Computed values

Zn$_{6}$Te$_{5}$S (No. 8), (001) plane strained biaxially by -1%; HSE06+D3(BJ); frequency of the lowest Γ-point optical mode (negative values denote imaginary frequencies): 41.90 1/cm
Li$_{2}$ZnPbO$_{4}$ (No. 121), in the Li$_{2}$CdPbO$_{4}$ lattice; HSE06 hybrid DFT; mean distance to the closest neighbouring atom: 2.051 Å; mean Zn-site bond distance (CN = 4): 2.042 Å